First-principles data

Ba2Zn2O2SeTe (space group P3m1, trigonal) was studied in LDA+U, where its hole conductivity effective mass (directional harmonic mean) equals 0.340 m_e. Within HSEsol, ordered Mg0.5Zn0.5Sc (space group P4mm, tetragonal) is found to have a calculated energy band gap of 0.0 eV. Within DFT (PBEsol), CrFeCo2 (space group I-4m2, tetragonal) (remark: doubtful) is found to have a longitudinal sound speed in the polycrystalline material of 6.596 km/s, a transverse acoustic velocity vT in polycrystalline form of 3.917 km/s and a Debye temperature from elastic constants of 590.2 K. SbP3S6 (space group Pmc21, orthorhombic) was studied in HSE06+D3(BJ) (remark: doubtful: it includes the strain energy of another functional's geometry), where its mixing enthalpy with respect to Pnma Sb2S3 and Pnma P2S3 equals 28.09 meV atom⁻¹. The (010) surface of VHf2NbC4 (space group C2/m) (4.7 Å film) was studied in DFT (r2SCAN), where its calculated energy band gap equals 0.0 eV. Within DFT (r2SCAN), sulfur on the arsenic site (SAs) (site 4 of 4) in ordered AlP0.5As0.5 (space group P1, triclinic) (1 of 8 replaced) is found to have a calculated largest gap near EF of 1.885 eV and a calculated occupied-unoccupied gap of 0.000 eV. Within DFT (PBEsol), ordered Sc0.6Ga0.2Al0.2N (space group Imm2, orthorhombic) is found to have a V/N of 10 Å^3/atom. PtPd2Cu(110) surface (space group Cmcm, orthorhombic) (d_slab = 10.8 Å) was studied in DFT (PBEsol), where its specific surface energy equals 2.2 J m-2. Within DFT (r2SCAN), Rh substituting for Co in Zr2CoNiSb2 (space group Fdd2) (1 in 4) is found to have a substitutional energy of -0.9 eV. Within BEEF-vdW, cesium on the rubidium site (CsRb) (site 1 of 2) in Rb2Mo3As3 (space group P-6m2, hexagonal) (1 of 8 replaced) is found to have a substitutional energy of -0.1 eV. Carbon on the nitrogen site (CN) in Zr5Ge3N (space group P63/mcm, hexagonal) (1 of 4 replaced) was studied in DFT (r2SCAN), where its unit-cell parameter a equals 8.002 Å, its length of lattice vector c equals 5.683 Å, its average bond length at the dopant site (6 nearest neighbors) equals 2.337 Å and its ΔV_atom/V_atom equals 0.566 %. A (001) film of TiZnBi (about 14 Å thick ({001} on the underlying tetragonal axes), with Sn for the outermost Bi) was studied in HSE03+SOC, where its work function equals 4.3 eV.